Compound & Symmetry & Case & Method & Remark & Result \\
\hline
Sc2InAlN4 & P3m1 & on the lattice of Sc2GaAlN4 & r²SCAN & - & lowest optical phonon frequency at Γ (imaginary shown as negative) 77.14 cm⁻¹ \\
ordered FrTlI$_{1.5}$Br$_{0.5}$ & Pm, no. 6 & +1% [001] uniaxial strain & HSE06 & - & lowest optical phonon frequency at Γ (imaginary shown as negative) 12.53 cm⁻¹ \\
In3N2P & P3m1 & +3% uniaxial strain along [11-20] & SevenNet-0 (machine-learned potential) & - & lowest optical phonon frequency at Γ (imaginary shown as negative) 20.23 cm⁻¹ \\
RaS2 & C2/c & +1.6% biaxial strain in the (001) plane, other dimensions held & HISS & - & lowest optical phonon frequency at Γ (imaginary shown as negative) 50.63 cm⁻¹ \\
CaF2 & Fm-3m & +3.38% shear strain between [001] and [110] & r²SCAN & - & lowest optical phonon frequency at Γ (imaginary shown as negative) 246.0 cm⁻¹ \\
ordered Ba$_{0.5}$Ca$_{0.5}$AgTeF & P4mm, no. 99 & same cell size and shape as BaSrAg$_{2}$Te$_{2}$F$_{2}$ & r²SCAN & - & lowest optical phonon frequency at Γ (imaginary shown as negative) 38.94 cm⁻¹; average electronic part of the relative permittivity 5.898; isotropically averaged refractive index n(λ → ∞) 2.429 \\
AlLuO$_{8}$Ta$_{2}$ & P2/m, no. 10 & - & PBEsol & - & lowest optical phonon frequency at Γ (imaginary shown as negative) 34.35 cm⁻¹; average electronic part of the relative permittivity 4.895; isotropically averaged refractive index n(λ → ∞) 2.212 \\
ordered Cd$_{0.6}$Zn$_{0.4}$Te & R3m, no. 160 & -1.5% [11$\bar{2}$0] uniaxial strain & r²SCAN & - & lowest optical phonon frequency at Γ (imaginary shown as negative) 22.03 cm⁻¹ \\
As$_{2}$CoLaNi & I$\bar{4}$m2, no. 119 & -2% [001] uniaxial strain & HSE06 & doubtful & lowest optical phonon frequency at Γ (imaginary shown as negative) 89.01 cm⁻¹ \\
ordered BaLaAgSe$_{0.5}$S$_{2.5}$ & Cm, no. 8 & same cell size and shape as Sr$_{2}$La$_{2}$Ag$_{2}$SeS$_{5}$ & r²SCAN & - & lowest optical phonon frequency at Γ (imaginary shown as negative) 22.26 cm⁻¹; average electronic part of the relative permittivity 6.241; isotropically averaged refractive index n(λ → ∞) 2.498 \\
LiNaO$_{4}$Te & I$\bar{4}$, no. 82 & +2.4% [110] uniaxial strain & PBEsol & - & lowest optical phonon frequency at Γ (imaginary shown as negative) 135.4 cm⁻¹ \\
P$_{2}$TiW & P$\bar{3}$m1, no. 164 & - & PBEsol & - & lowest optical phonon frequency at Γ (imaginary shown as negative) 205.6 cm⁻¹; basal-plane ρ$_{e}$-ph at room temperature 28.86 μΩ·cm; e-ph resistivity at room temperature (I ∥ c) 32.09 μΩ·cm; λ 0.314; average distance an electron travels between collisions at room temperature 7.024 nm \\
Ga$_{6}$O$_{12}$Sr$_{4}$Te & I$\bar{4}$3m, no. 217 & same cell size and shape as Sr$_{4}$Al$_{6}$O$_{12}$Te & HSE06 & - & lowest optical phonon frequency at Γ (imaginary shown as negative) -62.74 cm⁻¹ \\
CdPb$_{4}$Te$_{5}$ & Immm, no. 71 & - & PBEsol & - & lowest optical phonon frequency at Γ (imaginary shown as negative) -36.95 cm⁻¹ \\
Co$_{2}$Cu$_{3}$NiSn$_{6}$ & R$\bar{3}$, no. 148 & - & r²SCAN & - & lowest optical phonon frequency at Γ (imaginary shown as negative) 82.62 cm⁻¹ \\
Be2CdZnSe2S2 & C2 & - & HSE06 & - & lowest optical phonon frequency at Γ (imaginary shown as negative) 90.76 cm⁻¹ \\